Formula & Case & Method & Remark & Result \\
\hline
ZnO (wurtzite), Mg content 16.7% of cation sites & ε = +1% (biaxial), (0001) film, Zn40Mg8O48 SQS supercell, collective wurtzite-to-wurtzite inversion via the layered-hexagonal geometry & HSE06 on r2SCAN+rVV10 geometries & - & calculated VBM–CBM gap (at the transition state) 3.3 eV \\
non-polar orthorhombic (Pbcn) HfO2 with Lu on 12.5% of the cation sites and Ta on 12.5% of the cation sites & stress-free, one quasi-random Hf24Lu4Ta4O64 cell & HSE06 on r2SCAN+rVV10 geometries & not checked against measurements & calculated VBM–CBM gap (counting any defect levels) 5.8 eV \\
wurtzite GaN with Gd on 16.7% of the cation sites & stress-free, one quasi-random Ga40Gd8N48 cell, lowest unconstrained path found for polarization reversal in 48 formula units & HSE06 on r2SCAN+rVV10 geometries & 4f levels left out & calculated VBM–CBM gap (at the transition state) 2.8 eV \\
monoclinic (P21/c) HfO2 with Y on 6.25% of the cation sites, Si on 3.12% of the cation sites and compensating vacancies on 1.56% of the O sites & stress-free, one quasi-random Hf29Y2SiO63 cell & HSE06 on r2SCAN+rVV10 geometries & not checked against measurements & calculated VBM–CBM gap (counting any defect levels) 5.6 eV \\
tetragonal (P42/nmc) HfO2 with Si on 3.12% of the cation sites and uncompensated vacancies on 1.56% of the O sites & stress-free, one quasi-random Hf31SiO63 cell & DFT-LDA & not checked against measurements & calculated VBM–CBM gap (counting any defect levels) 1.5 eV \\
polar orthorhombic (Pca21) ZrO2 with Gd on 12.5% of the cation sites, Ti on 6.25% of the cation sites and compensating vacancies on 3.12% of the O sites & stress-free, one quasi-random Zr26Gd4Ti2O62 cell & HSE06 on r2SCAN+rVV10 geometries & not checked against measurements; the polar phase is strongly distorted; 4f levels left out & calculated VBM–CBM gap (counting any defect levels) 4.6 eV \\
HfO2 in the tetragonal P42/nmc structure with Nd replacing 6.25% of the cations, charge-balanced by vacancies on 1.56% of the O sites & no applied stress, one SQS realization with cell contents Hf30Nd2O63 & HSE06 on r2SCAN+rVV10 geometries & not checked against measurements; the tetragonal cell is distorted, and is tetragonal only on average; 4f levels left out & calculated VBM–CBM gap (counting any defect levels) 5.9 eV \\
ZrO2 in the tetragonal P42/nmc structure with Er replacing 12.5% of the cations, charge-balanced by vacancies on 3.12% of the O sites & no applied stress, one SQS realization with cell contents Zr28Er4O62 & DFT (PBEsol) & not checked against measurements; 4f levels left out & calculated VBM–CBM gap (counting any defect levels) 3.9 eV \\